compound & case & functional & remark & result \\
\hline
nitrogen adatom on the (10-11) surface of ruthenium & - & RPBE//rev-vdW-DF2 & the same calculation in rev-vdW-DF2 missed its lab check & formation energy relative to NH3(g) and H2(g) 0.11 eV \\
adsorbed SiCl2N(CH3)2 on Si-terminated NbSi2(10-12) & - & optB88-vdW//rev-vdW-DF2 & the same calculation in rev-vdW-DF2 missed its lab check & formation energy, gas references CH4, NH3, SiH4, HCl and H2 -1.96 eV \\
substitutional nitrogen impurity (N_O) in amorphous In-Ga-Zn-O of composition In:Ga:Zn = 3:1:2 & parent site O, CN = 3: Ga 1.80 Å, In 2.07 Å, In 2.24 Å, Fermi level: CBM, references: ½N2, ½O2 & r2SCAN meta-GGA & a learned potential made the glass; not checked against measurements, and a related check on crystals missed; a single hole may be bound too weakly; one site in one model & E^f (q = 0) 4.56 eV \\
CH3C(CH)O/RhSi(011) (MnP-type, Si-terminated, axes b < a < c) & - & r2SCAN+rVV10//rev-vdW-DF2 & the same calculation in rev-vdW-DF2 missed its lab check & formation energy referenced to gas-phase CH4, H2O and H2 2.23 eV \\